When LiCd2AlSe4 (space group I-4) is calculated with r2SCAN meta-GGA, the formation energy is -1.01 eV atom⁻¹. We ran r2SCAN+rVV10 on Co4P4Se3S (space group R3, No. 146) and found that its formation energy is -0.52 eV atom⁻¹. When Mg2CdZn2S5 (space group I-4m2) is calculated with r2SCAN+D4 (remark: doubtful: it includes the strain energy of another functional's geometry), the formation energy is -1.25 eV atom⁻¹. We ran r2SCAN meta-GGA on Ti3Ru3Ir2RhAl3 (space group Imm2) and found that its formation energy is -1.08 eV atom⁻¹. When ZrAgGa (space group I4mm, No. 107) is calculated with OFR2, the formation energy is -0.27 eV atom⁻¹. We ran r2SCAN meta-GGA on Tl5P3S3 (space group Pmm2, No. 25) and found that its formation energy is 0.01 eV atom⁻¹. We ran r2SCAN meta-GGA on BaSn2S3 (space group I4/mmm, No. 139) and found that its formation energy is -1.03 eV atom⁻¹. We ran DFT-LDA on AgPdH3 (space group P63/mmc, No. 194) and found that its formation energy is -0.02 eV atom⁻¹.